DFT results

4H-SiC in P63mc, B on C's site next to F on C's site, 4H polytype, charge +1, spin 1/2, on the quasi-cubic site of C and the quasi-cubic site of C, about C1 symmetry, nucleus: C with 4 Si at 1.84 to 1.89 Å, 1.84 Å from the atom with the most spin by r2SCAN on HSE06 geometries (remark: this charge is never the stable one; in a test radical the isotropic part was over 25% off the all-electron value) → isotropic ¹³C hyperfine coupling constant 11.9 MHz, dipolar ¹³C hyperfine coupling constant T (A∥ = a_iso + 2T) 3.34 MHz
Pd2B in Pnnm, r2SCAN structure, axes c < a < b by HSE06 → (ρ₀λ)_a, constant mean free path 13.3 ×10⁻¹⁶ Ω m², b-axis ρ₀λ figure of merit in the constant-mean-free-path approximation 7.80 ×10⁻¹⁶ Ω m², product of bulk resistivity and electron mean free path for current along c, with constant mean free path 24.0 ×10⁻¹⁶ Ω m², ρλ product (constant mean free path, from the direction-averaged conductivity) 12.3 ×10⁻¹⁶ Ω m²
amorphous ternary oxide containing gallium and zinc in a mole ratio of 1 to 2, Zn atom (bonded to 4 O; 3.58 Å from the defect) at interstitial H (charge -1; as H on metal; nearest metals Zn at 1.6 Å, Zn at 1.6 Å, Zn at 2.6 Å, Zn at 2.8 Å and Zn at 3.5 Å) by LAK on r2SCAN geometries (remark: such values missed their lab check; a learned potential made the glass; usually not the lowest form at this charge; includes a lasting rearrangement of the glass) → C_Q(⁶⁷Zn) -22.5 MHz
WC in P-6m2, no. 187, vacancy-mediated migration of Na, on W's site, paired with a vacancy of W by PBEsol on r2SCAN geometries (remark: the same calculation in r2SCAN missed its lab check; may not be converged with the cell's size) → activation energy of diffusion at a fixed vacancy concentration 2.72 eV
wurtzite AlN with Y on 8.33% of the cation sites, (0001) film at 0% biaxial strain, one quasi-random Al44Y4N48 cell by r2SCAN+rVV10 (remark: the same calculation in HSE06 missed its lab check) → theoretical VBM–CBM gap (counting any defect levels) 4.18 eV
WSi2 in I4/mmm, free-standing 0.68 nm thick (110) film, 3 atomic layers, with 5.6 Cl atoms/nm² adsorbed in an ordered layer on the top face by RPBE on rescaled r2SCAN geometries (remark: not checked against measurements) → adsorption energy per Cl atom relative to ½ Cl2 (negative = bound, no ZPE) -1.85 eV
Ge in Fd-3m, no. 227, in shear on (111) along [1-10], other stresses relaxed by r2SCAN → minimum Ge–Ge distance at maximum stress among atoms that are neighbors in the unstrained crystal 2.43 Å, max. Ge-Ge interatomic distance at max. stress (zero-strain neighbor list) 2.52 Å
alpha-Al2O3, Sb(Al), charge -3, spin 1/2, about C1 symmetry, nucleus: O with 3 Al at 1.78 to 1.86 Å and 1 Sb at 2.34 Å, 2.34 Å from the atom with the most spin by HSE06 (remark: this charge is never the stable one) → net p-electron spin within the atom's projector augmented-wave sphere 0.072 electrons
amorphous InGaZnO4 of low density (5.53 g/cm³), O atom (bonded to 1 In, 1 Ga and 1 Zn; 3.05 Å from the defect) at an O vacancy (charge 0; the missing O was bonded to 1 In, 2 Ga and 1 Zn; nearest metals Zn at 1.5 Å, Ga at 1.7 Å, Ga at 2.3 Å, In at 2.4 Å and Ga at 3.7 Å) by r2SCAN (remark: not checked against measurements; a learned potential made the glass; with the core hole its sign may differ) → initial-state O 1s binding energy relative to the average for oxygen in the defect-free film 0.22 eV, O 1s binding energy shift without final-state effects, relative to the same atom in the absence of the defect 0.06 eV
Er-for-Li substitution at a (11-20)-plane 180° domain wall in the R3c phase of LiNbO3, the Y wall, charge +2, defect at (0.25, 0.25, 0.25) of the non-polar parent's rhombohedral cell, one defect per 82 Å² of wall by PBEsol on r2SCAN+rVV10 geometries (remark: not checked against measurements; uncorrected for its images' field, which can attract the wall) → domain-wall binding energy of the defect (positive = bound) 0.020 eV, absolute value of the defect energy difference between the two domains 0.001 eV
outward diffusion of B at the Cu(111) surface, 2.0 B atoms/nm², from its most stable site up to 2.15 Å deep to that on the surface by RPBE + harmonic transition-state theory on rescaled rev-vdW-DF2 geometries and vibrations (remark: not checked against measurements) → base-10 logarithm of the rate constant in s⁻¹ at 200 °C 3.5, base-10 logarithm of the rate constant in s⁻¹ at 300 °C 5.2, base-10 logarithm of the rate constant in s⁻¹ at 400 °C 6.4
β-phase Si3N4 (10-10) surface with areal densities of 4.5 NH2/nm² and 4.5 NH/nm², band of the scissor of NH2 bonded to Si (6 modes per cell), 1.3 nm² cell by PBEsol (remark: not checked against measurements) → absolute IR intensity A per cell (E-field perpendicular to the surface) 110 km/mol
F/a-HfO2 at 6.7 F atoms nm⁻², Cl atom (in ClMoO2; bonded to Mo) of reacted MoO2Cl2 (split into ClMoO2 (on Hf and O) and Cl (on Hf)), coverage 0.84 per nm² by HSE06 ΔSCF on r2SCAN+rVV10 geometries (remark: its lab check passed, but had no case like this; one small patch, and a learned potential made the glass; the surface is metastable, as it has a lower form; other products may be lower) → Cl 2p3/2 core-electron binding energy (CEBE) from the adsorbate-free substrate's vacuum level on a scale anchored to one measured line 205.47 eV
amorphous ternary oxide containing indium and gallium in a mole ratio of 3 to 1, O atom (bonded to 3 In and 1 Ga; 3.69 Å from the defect) at interstitial H (charge +1; as a hydroxyl; nearest metals Ga at 2.4 Å, In at 2.5 Å, Ga at 2.5 Å, In at 2.5 Å and In at 2.6 Å) by r2SCAN (remark: such values missed their lab check; a learned potential made the glass; the structure isn't a minimum in HSE06) → nuclear quadrupole coupling constant C_Q of ¹⁷O 2.84 MHz, EFG asymmetry parameter η 0.58
pair of neutral Br and Ag atoms in vacuum, lowest electronic state found, relative to the separate atoms by scalar-relativistic Hartree-Fock (remark: not checked against measurements) → interatomic potential energy U(r) at r = 0.3 Å 9978.2 eV, interatomic potential energy U(r) at r = 0.35 Å 6729.0 eV, interatomic potential energy U(r) at r = 0.4 Å 4773.4 eV, interatomic potential energy U(r) at r = 0.45 Å 3374.0 eV, interatomic potential energy U(r) at r = 0.5 Å 2411.0 eV, interatomic potential energy U(r) at r = 0.6 Å 1338.4 eV
bare molybdenum(110), reaction Mo(C6H6)2 → C12H11Mo* + H* (by C-H scission) at a full inhibitor layer of aniline (bound by aniline → C6H6N* + ½ H2; 2.6 per nm²), less one molecule per cell,, 1.54 nm² cell, gas at 10 Pa by transition-state theory on rev-vdW-DF2//r2SCAN+rVV10 (remark: not checked against measurements; a structure isn't fully relaxed; with estimated vibrations) → log10 of the net rate per site in s⁻¹ at 150 °C, ignoring competing reactions 4.2, log10 of the net rate per site in s⁻¹ at 250 °C, ignoring competing reactions 4.2, log10 of the net rate per site in s⁻¹ at 350 °C, ignoring competing reactions 4.1
gaseous GeCl2(PMe3), name: dichloro(trimethylphosphine)germanium by binary-encounter-Bethe (BEB) theory on Hartree-Fock orbitals with an ωB97M-V threshold (remark: not checked against measurements) → peak total electron-impact ionisation cross-section 21.8 Å², electron ionization (EI) cross-section peak energy 68 eV
pair of neutral Ne and Na atoms in vacuum, lowest electronic state found, spin-unrestricted by scalar-relativistic r2SCAN → expectation value of the S² operator with the atoms 1.4 Å apart 0.75, expectation value of the S² operator with the atoms 1.5 Å apart 0.75, expectation value of the S² operator with the atoms 1.6 Å apart 0.75, expectation value of the S² operator with the atoms 1.8 Å apart 0.75, expectation value of the S² operator with the atoms 2 Å apart 0.75, expectation value of the S² operator with the atoms 2.2 Å apart 0.75
polar dissociation of an isolated CrOCl3 molecule to CrOCl2⁺ and Cl⁻ by electron impact by ωB97M-V//ωB97X-D3(BJ) (remark: not checked against measurements) → thermodynamic threshold energy at 0 K 9.11 eV
XeF2/graphene (freestanding), coverage 0.77 per nm², intact by r2SCAN+rVV10 → q_ads (Bader, net) -0.01 e, work function shift upon adsorption 0.10 eV
amorphous In-Ga-Zn-O (In:Ga:Zn = 4:2:3), In atom (bonded to 5 O at 2.03 to 2.19 Å), defect-free, quenched sample 4 by r2SCAN with semicore states (remark: such values missed their lab check, which had only other elements; a learned potential made the glass; the sign means little, as η is near 1) → C_Q (e²qQ/h) of ¹¹⁵In 386 MHz
Mo(CO)6 adsorbed on bare β-Mo2N(001), coverage 0.69 per nm², intact by r2SCAN+rVV10 (remark: the surface is metastable, as it has a lower form; at best metastable, as a reacted form is lower in r2SCAN+rVV10) → substrate deformation energy E_def,sub 1.33 eV, adsorbate strain energy (distortion/interaction analysis) 5.32 eV, interaction energy of the strained adsorbate and surface in the distortion/interaction analysis -10.35 eV, change in nonlocal dispersion energy on adsorption -0.98 eV
H/Si0.5Ge0.5(100)-(2×1) (two H per dimer, one on each atom), reaction Ge-H* + HfCl4 → Ge-Cl* + HfHCl3, 1.22 nm² cell by HSE06-D3(BJ)//r2SCAN+rVV10 (remark: not checked against measurements; one random arrangement of the alloy) → E(adsorbed products) − E(separated reactants) 0.25 eV, ΔE, separated reactants → separated products 1.24 eV, energy required to desorb the gaseous product 0.99 eV
gas-phase reaction YCp2(OEt) → YCp2 + OEt by ωB97M(2)//PBE0-D3(BJ) (remark: not checked against measurements) → reaction enthalpy for bond cleavage at 298 K 476.6 kJ mol⁻¹
CoSi2 in Fm-3m, no. 225, Ir(Co) by LAK + defect scattering theory (remark: not checked against measurements) → specific residual resistivity (dilute limit) 3.11 μΩ cm per at.%
the aqueous conversion of [FeF(OH)(H2O)4] (octahedral, quintet) to [FeF(OH)(H2O)3] (square pyramidal, quintet), balanced by liquid water by LC-ωPBE-D3(BJ)/SMD//B3LYP-D4 with no outer waters (remark: not checked against measurements) → Gibbs energy change under standard-state conditions at 25 °C -8.3 kJ mol⁻¹
amorphous ternary oxide containing indium and zinc in a mole ratio of 1 to 5, In atom (neighbours O at 2.11, 2.17, 2.23 and 2.30 Å; H at 1.74 Å; nearest metal Zn at 3.05 Å; 1.74 Å from the defect) at an O vacancy holding two H (charge 0; as two H on metals; the missing O was bonded to 3 In; nearest metals In at 2.0 Å, In at 2.3 Å, In at 2.8 Å, Zn at 3.5 Å and Zn at 3.6 Å) by r2SCAN (remark: such values missed their lab check, which had only other elements; a learned potential made the glass) → C_Q (e²qQ/h) of ¹¹⁵In -332 MHz, EFG asymmetry parameter η 0.73
amorphous Ta2O5 with 4.7 OH per nm², reaction Mo(cht)(CO)3 → Mo(cht)(CO)2* + CO (Mo(cht)(CO)3 = tricarbonyl(cycloheptatriene)molybdenum), 1.27 nm² cell, gas at 10 Pa by transition-state theory on HSE06-D3(BJ)//r2SCAN+rVV10 (remark: r2SCAN+rVV10 missed its lab check on sticking probabilities; one patch of a glass that a learned potential made; other bonds change too; the slab has a lower form) → log10 of the net rate per site in s⁻¹ at 150 °C, ignoring competing reactions -9.2, log10 of the net rate per site in s⁻¹ at 250 °C, ignoring competing reactions -5.5, log10 of the net rate per site in s⁻¹ at 350 °C, ignoring competing reactions -4.8, log10 of the net rate per site in s⁻¹ at 450 °C, ignoring competing reactions -4.5
aqueous conversion of [Sn(C2H4NO2)(OH)3(H2O)] (distorted octahedral, singlet, ligand bound by 1 amine N and 1 carboxyl O) to [Sn(C2H4NO2)(OH)3] (trigonal bipyramidal, singlet, ligand bound by 1 amine N and 1 carboxyl O), balanced by liquid water; ligand, in any protonation state: glycinate by ωB97M-V/SMD//B3LYP-D4 with no outer waters (remark: not checked against measurements) → Gibbs energy change under standard-state conditions at 25 °C 20.2 kJ mol⁻¹
amorphous ternary oxide containing gallium and zinc in a mole ratio of 1 to 5, Zn atom (neighbours O at 1.83, 1.93 and 2.02 Å; nearest metal Zn at 2.80 Å; 3.68 Å from the defect) at an O vacancy holding one H (charge 0; as H on metal; the missing O was bonded to 4 Zn; nearest metals Zn at 1.7 Å, Zn at 2.1 Å, Zn at 2.2 Å, Zn at 2.7 Å and Ga at 3.2 Å) by r2SCAN (remark: not checked against measurements; a learned potential made the glass; it may ionize in a larger cell; the isotropic part lacks core polarization; this form is never the stable one in HSE06) → Fermi contact term a_iso for ⁶⁷Zn 32.5 MHz, smallest-magnitude principal value of the ⁶⁷Zn hyperfine tensor 32.0 MHz, principal ⁶⁷Zn HFCC (middle in magnitude) 32.0 MHz, largest-magnitude principal component of the zinc-67 hyperfine interaction 33.5 MHz
otherwise hydrogen-terminated Si(110) surface, band of the Si-H stretch of SiH bonded to three Si (one mode per cell) at the reacting site after the step Si2H5* → SiH* + SiH4(g) (at two bonded surface atoms (Si-Si2H5 and Si-H)), 1.3 nm² cell by PBEsol (remark: the product may have lower forms) → average length of the bonds undergoing the stretching vibration 1.503 Å
Ge-Ge bond oxidation by HO2⁻ in water (Ge cluster model Ge(GeH3)2F-GeH3), 3 further explicit waters, etchant at 1 mol/L, multistep oxidation by LC-ωPBE-D3(BJ)/SMD//B3LYP-D4 (remark: this method missed its lab check; ωB97M-V's barriers for Ge and SiGe are far above those from measured etch rates) → activation free energy at 25 °C (largest rise from the reactants or any earlier minimum) 108.2 kJ mol⁻¹, log10(k_Eyring/s⁻¹) per bond at 25 °C with 1 mol/L etchant -6.2